DFT results

At the r2SCAN level, tantalum on the molybdenum site (site 1 of 3) in W2Mo5C7 (P-6m2) (20% Ta doping) shows an a-axis lattice constant of 2.928 Å, a lattice parameter c of 19.83 Å, a mean distance between the dopant and its 6 nearest neighbours of 2.262 Å and a volume change per atom of 1.475 %.
At the r2SCAN level, silicon on the aluminum site (next to 2 Al, 4 B and 8 Fe) in Fe4Al3B2 (P4/mmm) (1-in-12 replacement) shows an a-axis lattice constant of 8.000 Å, a lattice parameter c of 2.767 Å, a mean distance between the dopant and its 14 nearest neighbours of 2.406 Å and a volume change per atom of -0.402 %.
According to r2SCAN, lead on the germanium site in TiIrGe (P-62c) (1-in-12 replacement) has an a-axis lattice constant of 6.919 Å, a lattice parameter c of 6.818 Å, a mean distance between the dopant and its 4 nearest neighbours of 2.724 Å and a volume change per atom of 1.468 %.
According to r2SCAN, CuZn2P2O8 (P-1) has an a-axis lattice constant of 4.861 Å, a cell length b of 5.207 Å and a lattice parameter c of 6.483 Å.